First-principles data

With rev-vdW-DF2//r2SCAN+rVV10, we obtain for the reaction HfCl4 → HfCl3* + Cl* at a full inhibitor layer of butylphosphonic acid (bound by BuPO3H2 → PC4H10O3* + ½ H2; 5.6 per nm²) on bare TiN(100) (1.78 nm² cell) (remark: not checked against measurements; from a constrained structure, not a true saddle) a transition-state energy (relative to the separated reactants) of 7.56 eV and a shift of the transition-state energy by the inhibitor (inhibited less uninhibited surface, each at its best site) of 9.22 eV.
Calculations on the reaction O-H* + Ru(tmm)(CO)3 → O-Ru(CO)3(tmm·H)* (Ru(tmm)(CO)3 = tricarbonyl(trimethylenemethane)ruthenium) at a full inhibitor layer of benzotriazole (bound by benzotriazole + OH* → C6H4N3* + H2O; 2.1 per nm²), less one molecule per cell, on amorphous SiO2 with 4.1 OH per nm² (1.45 nm² cell) with ωB97M-V//r2SCAN+rVV10 (remark: not checked against measurements; a lower path may exist; one patch of a glass that a learned potential made; the reference layer relaxed to a lower form; the slab has a lower form) yield a transition-state energy (relative to the separated reactants) of 0.95 eV, an activation barrier (from the adsorbed state) of 1.74 eV and a shift of the transition-state energy by the inhibitor (inhibited less uninhibited surface, each at its best site) of 0.82 eV.
With optB88-vdW//r2SCAN+rVV10, we obtain for the reaction O-H* + MoO2Cl2 → O-MoO2Cl* + HCl at a full inhibitor layer of 1,3-diisopropylimidazol-2-ylidene (bound by IiPr → IiPr*; 0.9 per nm²) on amorphous Al₂O₃ surface bearing 7.2 OH groups per nm² (1.11 nm² cell) (remark: not checked against measurements; one patch of a glass that a learned potential made; the slab has a lower form) a transition-state energy (relative to the separated reactants) of -1.11 eV, an activation barrier (from the adsorbed state) of 0.71 eV, a reaction energy (from the separated reactants to the adsorbed products) of -1.84 eV and a reaction energy (from the separated reactants to the separated products) of -1.11 eV.
Calculations on the reaction [C2H2N3]* + MoO2Cl2 → Cl* + [C2H2N3]MoO2Cl at a full inhibitor layer of 1,2,4-triazole (bound by triazole + NH2* → C2H2N3* + NH3; 3.4 per nm²), less one molecule per cell, on a-Si₃N₄ with 4.3 NH₂/nm² and 4.3 NH/nm² (1.16 nm² cell) with HSE06-D3(BJ)//r2SCAN+rVV10 (remark: not checked against measurements; its edge-sharing tetrahedra may be unusually reactive; one patch of a glass that a learned potential made; the slab has a lower form) yield a transition-state energy (relative to the separated reactants) of 1.35 eV, an activation barrier (from the adsorbed state) of 2.79 eV, a reaction energy (from the separated reactants to the adsorbed products) of -0.49 eV and a reaction energy (from the separated reactants to the separated products) of 0.37 eV.
With optB88-vdW//r2SCAN+rVV10, we obtain for the reaction Ru(EtCp)2 → C14H17Ru* + H* (by C-H scission; Ru(EtCp)2 = bis(ethylcyclopentadienyl)ruthenium) at a full inhibitor layer of ethanol (bound by EtOH → C2H5O* + ½ H2; 5.9 per nm²), less one molecule per cell, on clean (110) surface of molybdenum (1.54 nm² cell) (remark: not checked against measurements; the reference layer relaxed to a lower form) a transition-state energy (relative to the separated reactants) of 0.47 eV, an activation barrier (from the adsorbed state) of 1.28 eV, a shift of the transition-state energy by the inhibitor (inhibited less uninhibited surface, each at its best site) of 2.96 eV and a reaction energy (from the separated reactants to the adsorbed products) of -0.70 eV.
Calculations on the reaction O-[C4H12NSi]* + Zr(NMe2)4 → O-Zr(NMe2)3* + [C4H12NSi]NMe2* (Zr(NMe2)4 = tetrakis(dimethylamido)zirconium) at a full inhibitor layer of bis(dimethylamino)dimethylsilane (bound by SiMe2(NMe2)2 + H* → SiC4H12N* + C2H7N; 2.3 per nm²) on hydroxylated (1̄11) surface of monoclinic ZrO₂, with 4.5 bridging OH groups per nm² (1.33 nm² cell) with rev-vdW-DF2//r2SCAN+rVV10 (remark: not checked against measurements; from a constrained structure, not a true saddle; the reference layer relaxed to a lower form) yield a transition-state energy (relative to the separated reactants) of 3.54 eV and an activation barrier (from the adsorbed state) of 4.08 eV.
Calculations on the reaction Ru(chd)(CO)3 → Ru(chd)(CO)3* (between the inhibitors; Ru(chd)(CO)3 = tricarbonyl(1,3-cyclohexadiene)ruthenium) at a full inhibitor layer of bis(dimethylamino)dimethylsilane (bound by SiMe2(NMe2)2 → SiC6H17N2* + ½ H2; 1.9 per nm²) on clean (0001) surface of ruthenium (1.57 nm² cell) with optB88-vdW//r2SCAN+rVV10 (remark: not checked against measurements; the inhibitors move aside, over an unknown barrier; the top may be a constrained point on the way into the layer) yield a transition-state energy (relative to the separated reactants) of 0.16 eV and an activation barrier (from the adsorbed state) of 0.88 eV.
With HSE06-D3(BJ)//r2SCAN+rVV10, we obtain for the reaction O-[C4H12NSi]* + MoCl5 → O-MoCl4* + [C4H12NSi]Cl at a full inhibitor layer of bis(dimethylamino)dimethylsilane (bound by SiMe2(NMe2)2 + H* → SiC4H12N* + C2H7N; 1.7 per nm²) on amorphous HfO₂ surface bearing 6.7 OH groups per nm² (1.19 nm² cell) (remark: not checked against measurements; an unconfirmed saddle; one patch of a glass that a learned potential made; other bonds change too) a transition-state energy (relative to the separated reactants) of -0.43 eV.
With r2SCAN+rVV10, we obtain for the reaction HfCp(NMe2)3 → Hf(C5H5)(NMe2)2* + NMe2* (HfCp(NMe2)3 = (cyclopentadienyl)tris(dimethylamido)hafnium) at a full inhibitor layer of bis(dimethylamino)dimethylsilane (bound by SiMe2(NMe2)2 → SiC4H12N* + C2H6N*; 1.3 per nm²) on clean (110) surface of tungsten (1.48 nm² cell) (remark: not checked against measurements; an unconfirmed saddle; the inhibitors move aside, over an unknown barrier) a transition-state energy (relative to the separated reactants) of 2.12 eV, an activation barrier (from the adsorbed state) of 2.87 eV and a shift of the transition-state energy by the inhibitor (inhibited less uninhibited surface, each at its best site) of 5.09 eV.
With HSE06-D3(BJ)//r2SCAN+rVV10, we obtain for the reaction Ru(tmm)(CO)3 → Ru(tmm)(CO)2* + CO (Ru(tmm)(CO)3 = tricarbonyl(trimethylenemethane)ruthenium) at a full inhibitor layer of bis(dimethylamino)dimethylsilane (bound by SiMe2(NMe2)2 + H* → SiC4H12N* + C2H7N; 2.0 per nm²), less one molecule per cell, on amorphous TiO₂ surface bearing 4.1 OH groups per nm² (1.46 nm² cell) (remark: not checked against measurements; one patch of a glass that a learned potential made) a transition-state energy (relative to the separated reactants) of 0.88 eV, an activation barrier (from the adsorbed state) of 1.76 eV, a shift of the transition-state energy by the inhibitor (inhibited less uninhibited surface, each at its best site) of 0.08 eV, a reaction energy (from the separated reactants to the adsorbed products) of 0.53 eV and a reaction energy (from the separated reactants to the separated products) of 0.54 eV.
Calculations on the reaction Si-C + H2O → Si-OH + H-C of one molecule with one Si-C bond in SiCO glass without hydrogen (carbon content 9 at.%, represented by Si₄₂C₁₀O₆₄) (at one 2.05 Å bond picked for a low transition state, with the attacked Si bonded to 2 O and 2 C, and the leaving C to 4 Si at angles of 100°, 101° and 113° to the bond) with rev-vdW-DF2 on r2SCAN+rVV10 geometries (remark: barely checked against measurements; the glass is a bond-switching model; probably about 0.2 eV too low, to judge by coupled cluster on molecules) yield a transition-state energy (relative to the free gas and the empty glass) of 0.41 eV and an activation barrier (from the molecule's lowest state beside the bond) of 0.80 eV.
Calculations on the reaction Si-C + CH3OH → Si-OCH3 + H-C of one molecule with one Si-C bond in hydrogenated amorphous silicon carbonitride (a-SiCN:H, 39 at.% H, Si₃₆N₂₂C₂₈H₅₄ cell) (at one 1.89 Å bond picked as typical, with the attacked Si bonded to 3 N and 1 C, and the leaving C to 2 H and 2 Si at angles of 107°, 110° and 115° to the bond) with rev-vdW-DF2 on r2SCAN+rVV10 geometries (remark: barely checked against measurements; the glass is a bond-switching model; probably about 0.2 eV too low, to judge by coupled cluster on molecules) yield a transition-state energy (relative to the free gas and the empty glass) of 2.51 eV and an activation barrier (from the molecule's lowest state beside the bond) of 3.07 eV.
With rev-vdW-DF2 on r2SCAN+rVV10 geometries, we obtain for the reaction Si-N + H2O → Si-OH + H-N of one molecule with one Si-N bond in Si₄₄N₆₂H₂₆ supercell representing amorphous SiN:H with 20 at% H (at one 1.76 Å bond picked as typical, with the attacked Si bonded to 4 N, and the leaving N to 3 Si at angles of 120° and 122° to the bond) (remark: barely checked against measurements; the glass is a bond-switching model; probably about 0.2 eV too low, to judge by coupled cluster on molecules; the attacked bond doesn't fully break) a transition-state energy (relative to the free gas and the empty glass) of 1.89 eV and an activation barrier (from the molecule's lowest state beside the bond) of 2.09 eV.
With rev-vdW-DF2//r2SCAN+rVV10, we obtain for the reaction Ru(tmm)(CO)3 → Ru(tmm)(CO)2* + CO* (Ru(tmm)(CO)3 = tricarbonyl(trimethylenemethane)ruthenium) at a full inhibitor layer of 1,3-dimethylimidazol-2-ylidene (bound by IMe → C5H7N2* + ½ H2; 3.4 per nm²) on clean (111) surface of copper (1.48 nm² cell) (remark: not checked against measurements; an unconfirmed saddle) a transition-state energy (relative to the separated reactants) of 1.39 eV, an activation barrier (from the adsorbed state) of 1.75 eV and a shift of the transition-state energy by the inhibitor (inhibited less uninhibited surface, each at its best site) of 1.45 eV.